DFT results

crystal	space group	case	functional	computed E_gap [eV]	lab value
LaPtGa2	Cmcm	-	HSE06	0.0	-
CdIrAlSn	Cmc21	-	WC	0.0	-
germanium(IV) selenide	Fdd2	-	WC	1.4	GeSe2 (amorphous): optical gap = 2.24 eV (298 K, approximate)
Sc4RuPd3(110) surface	P4/mmm	4.5 Å film	HSE06	0.0	-
Mg2Cd2ZnS5	Imm2	-	HSE06	3.1	-
Cd4HgS4Te	Cm	(010) surface, 8.4 Å film	PBEsol	1.4	-
NiCo3B2	Fmm2	-	mBEEF	0.0	-
CsRbZn2P2	P-3m1	-	HSE06	1.3	-
cobalt(II) pyrovanadate	C2/m	-	r2SCAN+rVV10	0.6	-
Cu4Ag4Al	Cm	-	PBEsol	0.0	-
V4W5(001) surface	C2/m	13.0 Å film	HSE06	0.0	-
Li6TaNb4VCo6Al6	P1	-	CAM-B3LYP	3.0	-
rocksalt yttrium mononitride	-	-	evGW@r2SCAN	0.9	band gap = 1.5 eV
Sr2Cu2GeSi	P4mm	-	PBEsol	0.0	-
NiPt	-	thin (001)-oriented layer, about 8 Å thick, with Fe for the outermost Ni	PBEsol+DMFT	0.0	-
Cs6TaNbPo8	P-43m	-	HSE06	1.8	-
Ni2CuIn	I-4m2	-	HSE06	0.0	-
MgLaCuP2	P3m1	-	HSE06	1.1	-
TiAuIn	Cmcm	-	WC	0.0	-
Pb2CdO2I2	C2/m	nanosheet, 2 layers	HSE06	3.2	-
CoNi5(101) surface	P4/mmm	4.8 Å film	PBEsol+SOC	0.0	-
CdZnSi2As4	I-4	-	r2SCAN	1.3	-
Al3BNP3	Cm	(010) surface, 3.5 Å film	HSE12	3.3	-
Sn4BiTe5	I4/m	-	HSE06	0.0	-